gas-phase dissociative ionization e⁻ + SiF(OEt) → Si(OEt)⁺ + F + 2 e⁻ by PBE0-D3(BJ)//ωB97X-D3(BJ) (remark: not checked against measurements) -> thermochemical threshold energy at 0 K 12.51 eV
gaseous AsH(NH2)⁻, anion of: amidohydridoarsenic by ωB97M-V//ωB97X-D3(BJ) -> ground-state spin multiplicity 1
baddeleyite-type HfO2, pair made of the H interstitial and the H interstitial (H(i)–H(i)), charge -1, spin 1/2, about Ci symmetry, nucleus: O with 4 Hf at 2.13 to 2.28 Å, 2.73 Å from the atom with the most spin, mean of 2 alike by r²SCAN on HSE06 geometries (remark: this charge is never the stable one) -> quadrupole coupling eQVzz/h of ¹⁷O 0.72 MHz, net spin on the atom (in its Voronoi cell) 0.023 electrons
K single atom on pristine GaSe monolayer, free-standing by RPBE on r²SCAN+rVV10 geometries (remark: not checked against measurements) -> barrier to pass through the sheet from where it lands 3.27 eV
CHC(C)C(CH3)CO/Ru(10-15) by r²SCAN+rVV10//rev-vdW-DF2 (remark: the same calculation in rev-vdW-DF2 missed its lab check) -> formation energy (against CH4(g), H2O(g) and H2(g)) 5.66 eV
CH3NH2/MoSi2(110) (tetragonal phase, Mo/Si-terminated) by rev-vdW-DF2 (remark: this method missed its lab check on binding energies) -> harmonic free energy of adsorption at 10 Pa (200 °C) -0.11 eV, harmonic free energy of adsorption at 10 Pa (300 °C) 0.13 eV, harmonic free energy of adsorption at 10 Pa (400 °C) 0.37 eV
hydroxylated alpha-phase Al2O3 (0001) with 15.3 × 10¹⁴ bridging OH groups per cm², Si atom (in Cl2HSi; bonded to H and 2 Cl, and to O of the surface) of the adsorbed product of the step O-H* + SiHCl3 → O-SiHCl2* + HCl, coverage 0.73 per nm² by HSE06 ΔSCF on r²SCAN+rVV10 geometries (remark: its lab check passed, but had no case like this; the product may have lower forms) -> core-level Si 2p3/2 binding energy (from the vacuum level of the adsorbate-free surface, calibrated to one measured line) 106.82 eV
an adlayer of atomic F on Si-terminated C49-TiSi2(021) (axes a < c < b), 1.36 nm² cell by optB88-vdW//rev-vdW-DF2 (remark: not checked against measurements; the surface itself rearranges; lies above a mixture of thinner and denser layers in rev-vdW-DF2; may be far too high, as forms that rebuild the surface were set aside) -> mean formation energy per adsorbate (14.7 per nm², against F2(g)) -4.01 eV
polar orthorhombic (Pca21) HfO2 with In on 3.12% of the cation sites and Nb on 3.12% of the cation sites, stress-free, one quasi-random Hf30InNbO64 cell, uniform polarization reversal with the polar and spacer layers swapping roles by HSE06 on r²SCAN+rVV10 geometries (remark: not checked against measurements; may be too low, as this method's own top may lie elsewhere) -> switching barrier 37.9 meV per formula unit
low-density a-InGaZnO4 (ρ = 4.75 g/cm³), O atom (bonded to 1 In and 3 Zn; 2.89 Å from the defect) at interstitial H (charge -1; as a hydroxyl; nearest metals Zn at 2.4 Å, Zn at 2.4 Å, Zn at 2.5 Å, Zn at 2.5 Å and Ga at 2.6 Å) by r²SCAN (remark: such values missed their lab check; a learned potential made the glass; it may ionize in a larger cell; metals trap two of the electrons, and in HSE06 such forms are almost never as stable as charge +1) -> quadrupole coupling C_Q of ¹⁷O 0.95 MHz, field-gradient asymmetry η 0.78
alpha-quartz SiO2, Fe substituting for Si (Fe(Si)), charge 0, spin 2, about C2 symmetry, nucleus: Si with 4 O at 1.61 to 1.62 Å, 3.13 Å from the atom with the most spin, mean of 2 alike by r²SCAN on HSE06 geometries (remark: the isotropic part lacks core polarization) -> isotropic ²⁹Si hyperfine coupling a -6.97 MHz, axial ²⁹Si hyperfine coupling b (A∥ = a + 2b) -0.92 MHz
non-crystalline Y2Si2O7, reaction Y-O + H2O → Y-OH + H-O of one molecule with one Y-O bond, at one 2.26 Å bond picked for a low product, with the attacked Y bonded to 8 O, and the leaving O to 1 Si and 2 Y at angles of 98° and 141° to the bond by rev-vdW-DF2 on r²SCAN+rVV10 geometries (remark: the same calculation in r2SCAN+rVV10 missed its lab check on reaction energies; a learned potential made the glass; other bonds change too; the search is unsure in glasses with a metal; the attacked bond doesn't fully break) -> reaction energy (from the free gas and the empty glass, negative if favourable) -1.46 eV
SrSn in Cmcm, r2SCAN structure, axes c < a < b by LAK -> ballistic conductance per area (across the (001) plane) 0.214 ×10¹⁵ S/m², ballistic conductance per area (across the (100) plane) 0.159 ×10¹⁵ S/m², ballistic conductance per area (across the (010) plane) 0.106 ×10¹⁵ S/m², ballistic conductance per area (across the (110) plane) 0.159 ×10¹⁵ S/m², ballistic conductance per area (across the (101) plane) 0.197 ×10¹⁵ S/m², ballistic conductance per area (across the (011) plane) 0.204 ×10¹⁵ S/m²
gaseous PdCpF, name: (cyclopentadienyl)fluoropalladium by r²SCAN-D4//ωB97X-D3(BJ) (remark: a ground state's spin is unsure) -> electronic energy of the singlet relative to the triplet 0.24 eV
freestanding (01-12)-oriented α-Ga2O3 (corundum structure, R-3c) film 6 cation layers thick, indexed on a 5.0 × 5.0 × 13.4 Å cell, bare by LDA on r²SCAN+rVV10 geometries (remark: not checked against measurements) -> surface energy (mean of both faces) 1.6 J/m2, energy relative to the bulk β (C2/m) phase 437.4 meV per cation, energy of the crystal that it was cut from relative to the bulk β (C2/m) phase -6.1 meV per cation, magnitude of the difference between its faces' vacuum levels 0.00 eV
gaseous CBr2, name: dibromomethylene by B2GP-PLYP-D3(BJ)//ωB97X-D3(BJ) -> vertical ionization energy 9.42 eV, adiabatic ionization energy 8.65 eV
Mo atom inserted into amorphous La2O3, charge +6, Fermi level at mid-gap, mean over cells' lowest sites by HSE06 on r²SCAN geometries (remark: not checked against measurements; a learned potential made the glass; the glass settled further in some cells; this method may prefer other sites) -> solution energy (against a free Mo atom) -5.68 eV
aluminum nitride (AlN) in P6_3mc, decohesion at a (10-10) layer of yttrium atoms substituting for aluminum, wurtzite structure, 1.62 Y per nm² or 1 per 4 primitive cells of the plane, neutral cell, cut between atomic planes 1.79 Å apart, with Al and N outermost on both sides, with Y in the crystal before cleaving by r²SCAN -> Bader charge of Y 1.96 e, shortest Y-N distance 2.162 Å, expansion normal to the sheet 0.12 Å
non-crystalline AlOF, reaction Al* + 3 F* + 3 CH3OH(g) → Al vacancy + Al(OCH3)3(g) + 3 HF(g) at a top Al atom (originally bonded to 4 F and 2 O), in a rebuilt form of the surface, 1.39 nm² cell by rev-vdW-DF2//r²SCAN+rVV10 (remark: r2SCAN+rVV10 missed its lab check on which materials etch; one site of one small amorphous model) -> overall reaction energy per atom removed 6.15 eV
cobalt silicide (CoSi2) in Fm-3m, fluorite-type structure, in tension along [210], other stresses relaxed by r²SCAN -> strain energy (at 1% tensile strain) 0.6 meV/atom, strain energy (at 2.5% tensile strain) 4.2 meV/atom, strain energy (at 5% tensile strain) 16.5 meV/atom, strain energy (at 7.5% tensile strain) 35.7 meV/atom, strain energy (at 10% tensile strain) 61.0 meV/atom
clean MgO(100), Al atom (bonded to 2 C and Cl, and to O of the surface) of intact adsorbed AlMe2Cl, coverage 0.71 per nm² by PBEsol ΔSCF on r²SCAN+rVV10 geometries (remark: not checked against measurements) -> core-level Al 2p3/2 binding-energy shift (relative to Al bonded to 2 C and Cl in gaseous AlMe2Cl) -2.86 eV
adsorbate-free GaN(10-10) at an in-plane lattice strain of −3.0%, neutral O atom on N's site, 1.24 nm² cell by r²SCAN+rVV10 (remark: this method missed its lab check; includes a rearrangement of the surface; the reference has a trapped carrier, so it depends on that one's depth) -> segregation energy from the sixth atomic layer to the second atomic layer (negative if favourable) -0.55 eV
reaction Ni(acac)2* → Ni(acac)* + acac* on Al/Ni-terminated NiAl(110) precovered with 12.2 Al per nm², 1.64 nm² cell, acac: acetylacetonate by harmonic transition-state theory on RPBE//rev-vdW-DF2 (remark: the barrier may be far too high, as the path may not begin at the reactant's lowest pose; the saddle has no imaginary mode on a rigid slab; the saddle is mainly another motion than the bond's breaking; may be too fast, as any rise to the separated fragments isn't counted) -> log10 of the reaction probability per collision from the gas (300 °C) -8.0
wurtzite AlN alloyed with Ca and Ti at 8.33% and 8.33% of the cation sites, respectively, (0001) film at 0% biaxial strain, one quasi-random Al40Ca4Ti4N48 cell by r²SCAN+rVV10 (remark: this method missed its lab check) -> optical permittivity perpendicular to c 4.72, optical permittivity along c 4.99
clean (-111) surface of monoclinic ZrO2, recoil ejection of O from the surface, kick along the outward normal to the O atom, which has 2 O-Zr bonds to the surface and is outermost, 1.33 nm² cell at 0 K by HSE06 on r²SCAN geometries (remark: not checked against measurements) -> frozen-atom removal energy (to take neutral O far away with every atom frozen) 9.18 eV
one Ti atom on free-standing monolayer GaS with one S vacancy in the upper face by RPBE on r²SCAN+rVV10 geometries (remark: not checked against measurements; a trap on the path costs more to leave; from below, a trap on the path costs more to leave; leaving the opening costs more) -> barrier to pass through the sheet from where it lands (from above) 1.38 eV, barrier to pass through the sheet from where it lands (from below) 0.38 eV
electron-impact ion-pair formation from gas-phase Sn(SH)2 yielding Sn(SH)⁺ and SH⁻ by B2GP-PLYP-D3(BJ)//ωB97X-D3(BJ) (remark: not checked against measurements) -> thermochemical threshold energy at 0 K 7.91 eV
amorphous TiO2 film surface with an areal OH density of 4.1/nm², H2O adsorbed on a full inhibitor layer of acetic acid (bound by AcOH + OH* → C2H3O2* + H2O; 4.1 per nm²), 1.46 nm² cell by transition-state theory on optB88-vdW//r²SCAN+rVV10 (remark: r2SCAN+rVV10 missed its lab check on layers' densities and losses; includes a rearrangement of the surface; one patch of a glass that a learned potential made) -> Arrhenius activation energy of molecular desorption (250 °C) 0.63 eV, log10 of the rate constant of molecular desorption in s⁻¹ (150 °C) 9.9, log10 of the rate constant of molecular desorption in s⁻¹ (250 °C) 11.3, log10 of the rate constant of molecular desorption in s⁻¹ (350 °C) 12.3, log10 of the rate constant of molecular desorption in s⁻¹ (450 °C) 12.9
beta-Si3N4 in P6_3/m, Sb substituting for N (Sb(N)), charge -2, on the N site with 3 Si at 1.73 to 1.74 Å, atom: Sb with 5 Si at 2.37 to 2.99 Å and 4 N at 2.71 to 2.99 Å, part of the defect by r²SCAN ΔSCF (remark: such values missed their lab check, which had only other elements) -> core-level Sb 3d binding-energy shift (relative to Sb on Si's site at charge +1) -5.77 eV, initial-state part of the Sb 3d shift (relative to Sb on Si's site at charge +1) -5.15 eV, final-state (screening) part of the Sb 3d shift (relative to Sb on Si's site at charge +1) -0.62 eV
Ir-Al compound IrAl in Pm-3m, suspended 1.17 nm diameter [100]-oriented nanowire, 24 atoms per repeat, as Al12Ir12 by RPBE on rescaled r²SCAN geometries -> density of states at the Fermi level 0.356 states/(eV atom)
gaseous Nb(SH)⁺, quartet, cation of: (sulfanyl)niobium by ωB97X-D3(BJ) -> harmonic wavenumber (mode 1 of 3 in ascending order) 441 cm-1, harmonic wavenumber (mode 2 of 3 in ascending order) 497 cm-1, harmonic wavenumber (mode 3 of 3 in ascending order) 2672 cm-1
Sr-substituted wurtzite ZnO (4.17% cation-site substitution), stress-free, one quasi-random Zn46Sr2O48 cell, single domain by GGA-PBEsol (remark: the same calculation in r2SCAN+rVV10 missed its lab check) -> piezoelectric constant d33 13.4 pm/V, piezoelectric constant d31 -6.6 pm/V, piezoelectric constant d15 -14.3 pm/V, piezoelectric constant d33,f of a clamped film (along c) 6.37 pm/V